At the PET-OMat-S (machine-learned potential) level, a neutral S interstitial in Ge3SSeTe [Cm] (under -1.5% of biaxial strain in the (11-20) plane, 24-atom cell, from the pure elements) shows a formation energy of 1.49 eV.

According to DFT-r2SCAN, a neutral In vacancy (site 2 of 3) in In3Ga2P3As2 [Imm2] (30-atom cell, from the pure elements) has a formation energy of 4.16 eV.

According to DFT-r2SCAN, neutral antisite Ge on the Si sublattice (GeSi) (site 1 of 5) in ordered W₀.₇₅Mo₀.₂₅Ge₀.₂₅Si₁.₇₅ [Pmm2] (24-site supercell, all Δμ = 0 relative to the elemental phases) has a formation energy of 0.73 eV.

According to PET-OMAD-S (machine-learned potential), a neutral W vacancy defect (VW) in WZrS₃Se [P3m1] (24-site supercell, all Δμ = 0 relative to the elemental phases) (remark: doubtful: it includes the strain energy of another functional's geometry) has a formation energy of 4.86 eV.

At the PET-OMAD-S (machine-learned potential) level, neutral antisite Li on the Si sublattice (LiSi) (next to 3 Li and 4 Si) in Li₂ZnSi₃ [Cm] (24-site supercell, all Δμ = 0 relative to the elemental phases) shows a formation energy of 0.32 eV.

According to LAK, neutral antisite Si on the C sublattice (SiC) (site 1 of 2) in 4H-SiC (32-atom cell, C-rich growth conditions) (remark: doubtful: it includes the strain energy of another functional's geometry) has a formation energy of 5.99 eV.

At the DFT (LDA) level, a neutral Sb vacancy defect (VSb) (5-fold site) in Sb₂SSeI₂ [Pmn2₁] (24-site supercell, all Δμ = 0 relative to the elemental phases) (remark: doubtful: it includes the strain energy of another functional's geometry) shows a formation energy of 2.72 eV.

At the DFT (LDA) level, neutral antisite Ge on the Hf sublattice (GeHf) in scheelite-type HfGeO₄ (24-site supercell, all Δμ = 0 relative to the elemental phases) (remark: doubtful: it includes the strain energy of another functional's geometry) shows a formation energy of 8.40 eV.

At the DFT-PBEsol level, neutral antisite In on the Al sublattice (InAl) (site 2 of 3) in ordered In₀.₄Al₀.₆As [Cm] (30-site supercell, all Δμ = 0 relative to the elemental phases) (remark: doubtful) shows a formation energy of 0.42 eV.

According to DFT-PBEsol, a neutral As-on-Ni antisite in nickeline (NiAs) [P63/mmc] (32-atom cell, Ni-rich) has a formation energy of 2.83 eV.

According to DFT-PBEsol, a neutral interstitial O atom (Oᵢ) in TaRu₃ [Pm3̄m] (32-atom cell, Ta-rich growth conditions) has a formation energy of -1.49 eV.

At the DFT (LDA) level, a neutral Nb vacancy defect (VNb) in HfNbN₂ [P3̄m1] (32-site supercell, all Δμ = 0 relative to the elemental phases) shows a formation energy of 3.08 eV.